Computed values

## InSnSb (P3m1)
PBEsol+SOC results
critical temperature T<sub>c</sub> (Coulomb pseudopotential μ* = 0.10): 2.4 K
critical temperature T<sub>c</sub> (Coulomb pseudopotential μ* = 0.16): 1.2 K

## GaGeSe (R-3m), positive charge carriers (holes)
r²SCAN+SOC results
remark: The undoped crystal's own electrons and holes change the coefficient by 10 μV/K or more up to 10¹⁸ per cm³ at 900 K, and the second set's often at heavier doping and lower temperature too. Those values hang on the gap, and on giving electrons and holes the same relaxation time. r2SCAN usually makes a gap too narrow. HSE06 gives these bands a gap of 0.98 eV
S (900 K, doping 1e+18 cm⁻³): 296 uV/K
S (900 K, doping 1e+19 cm⁻³): 394 uV/K
S (900 K, doping 1e+20 cm⁻³): 215 uV/K
S (900 K, doping 1e+21 cm⁻³): 80 uV/K

## Sr3AlAs3 (Cmce), holes
HSE06+SOC results
S (900 K, doping 1e+18 cm⁻³): 696 uV/K
S (900 K, doping 1e+19 cm⁻³): 499 uV/K
S (900 K, doping 1e+20 cm⁻³): 304 uV/K
S (900 K, doping 1e+21 cm⁻³): 131 uV/K

## CuZrF<sub>6</sub> (P-1), 300 K
DFT-r2SCAN results
median mean free path of heat-carrying phonons: 6.0 nm
median v<sub>g</sub> of heat-carrying phonons: 2.3 km/s
median relaxation time of heat-carrying phonons: 2.3 ps